Calculated properties

Within rev-vdW-DF2, solid C5H10Ge (SMILES C#[C][Ge]([CH3])([CH3])[CH3]) (molecular crystal, space group P21, 6 formula units per primitive cell, hypothetical packing copied from the Si analogue) is found to have a mean Ge–C bond distance of 1.952 angstrom, a minimum intermolecular C–H distance of 2.64 angstrom, a shortest H···H contact between neighboring molecules of 2.28 angstrom and a shortest C···C contact between neighboring molecules of 3.58 angstrom.